Calculated properties

1. thermal ALD of CoSi2 on Co/Si-terminated CoSi2(110) using CoCl2(tmeda) followed by SiH2Cl2, doses: 10 Pa for 2 s then 100 Pa for 10 s, with 5 s purges, tmeda: tetramethylethylenediamine: a mean-field microkinetic model on RPBE//rev-vdW-DF2 (worse than guessing on published processes) (remark: this model missed its lab check; growth from the precursor alone may be false; the model has no sink for the precursor's carbon, so any that stays limits growth; some by-products' volatility is assumed; saturation is unsure, as dense layers rebuild the surface; no growth of CoSi2; that may be false, as this functional puts deposition too far uphill) net Co loading per cycle at T = 100 °C 0.00 atoms/nm², net Si loading per cycle at T = 100 °C 0.00 atoms/nm², net Co loading per cycle at T = 200 °C 0.00 atoms/nm², net Si loading per cycle at T = 200 °C 0.00 atoms/nm², net Co loading per cycle at T = 300 °C 0.00 atoms/nm², net Si loading per cycle at T = 300 °C 0.010 atoms/nm²
2. Co on Co(0001) by thermal ALD, CoCp2 pulse then H2O pulse, doses: 10 Pa for 2 s then 100 Pa for 10 s, with 5 s purges: a mean-field microkinetic model on optB88-vdW//rev-vdW-DF2 (worse than guessing on published processes) (remark: this model missed its lab check; the model has no sink for the precursor's carbon, so any that stays limits growth; self-limited growth, with solid Co3O4 favoured) net Co loading per cycle at T = 300 °C 1.8 atoms/nm²